{"formula": "Sc2InN3", "sg": "P-3m1, no. 164", "case": "at 2 GPa", "xc": "GW (G0W0 from PBE)", "computed band gap [eV]": 2.05}
{"formula": "Nb4Co", "sg": "I4/m, no. 87", "case": "on the lattice of Nb4Rh", "xc": "DFT-HSE06", "computed band gap [eV]": 0.00}
{"formula": "ordered Ge0.125Si0.875", "sg": "R3, no. 146", "xc": "vdW-DF3-opt1", "computed band gap [eV]": 0.00}
{"formula": "LiYS2", "sg": "R-3m, no. 166", "xc": "DFT-HSE06", "computed band gap [eV]": 2.90}
{"formula": "Zr2Ag3", "sg": "P4/nmm, no. 129", "xc": "DFT (LDA)", "computed band gap [eV]": 0.00}
{"formula": "Rb2LaBiTe3S", "sg": "Pm, no. 6", "xc": "DFT-HSE06", "computed band gap [eV]": 2.33}
{"formula": "BSi2As", "sg": "I-42d, no. 122", "case": "-0.75% biaxial strain in the (001) plane", "xc": "PBE0", "remark": "doubtful", "computed band gap [eV]": 1.26}
{"formula": "Sc4TiO8", "sg": "C2/m", "case": "-0.75% biaxial strain in the (010) plane", "xc": "DFT-HSE06", "computed band gap [eV]": 4.51}
{"formula": "CsRbLiInH6", "sg": "P3m1, no. 156", "case": "-0.8% biaxial strain in the (0001) plane", "xc": "GLLB-SC", "computed band gap [eV]": 4.00}
{"formula": "CaCoCu2", "sg": "R3m, no. 160", "xc": "PBEsol+SOC", "computed band gap [eV]": 0.00}
{"formula": "Ti2V2Pt", "sg": "I4/mmm, no. 139", "xc": "DFT-HSE06", "computed band gap [eV]": 0.00}
{"formula": "NbCoRuSi2", "sg": "I-4m2, no. 119", "xc": "HSE12", "computed band gap [eV]": 0.00}